DFT results

Task: estimate the r²SCAN+rVV10 result for initially bare CoSi2(111), ending in a Si-Co-Si trilayer, after adsorbing 24.6 H per nm² (surface area of 1.10 nm² per cell) (remark: a rebuilt layer, which a real surface needn't reach; from a provisional projection).
Answer: ICOHP before modification, averaged over the intact back bonds between Co and lifted surface Si bound to 3 added H -2.45 eV and ⟨ICOHP⟩ of intact Si–Co back bonds after modification (lifted surface Si carrying 3 added H) -1.76 eV